r²SCAN+rVV10//rev-vdW-DF2 gives the reaction Si(CH3)2(OC(CH3)(CHC(CH3)(O)))* → acac* + Si(CH3)2* on Co(0001) (acac: acetylacetonate) (remark: the same calculation in rev-vdW-DF2 missed its lab check; its magnetic state may differ from rev-vdW-DF2's) a reaction barrier measured from the adsorbed reactant of 1.02 eV.